A15 trichromium silicide (110) on top of mullite-type Bi2Al4O9(010) | r²SCAN+rVV10 | closest atomic contact across the interface 1.68 Å | potential step due to the interface dipole 0.0538 eV